r²SCAN run on AuGaS2 (#9) finished: spontaneous polarization = 64.4 μC/cm2, ferroelectric switching barrier (upper bound) = 272 meV/atom, upper limit on the depth of the polar energy well = -46.9 meV/atom, upper limit on the intrinsic ferroelectric switching field Esw = 120 MV/cm, total-energy difference E(nonpolar reference) − E(polar) = -46.9 meV/atom
r²SCAN run on Al5C3N (#186) finished: spontaneous polarization = 106 μC/cm2, ferroelectric switching barrier (upper bound) = 269 meV/atom, upper limit on the depth of the polar energy well = 269 meV/atom, upper limit on the intrinsic ferroelectric switching field Esw = 84.9 MV/cm, total-energy difference E(nonpolar reference) − E(polar) = 269 meV/atom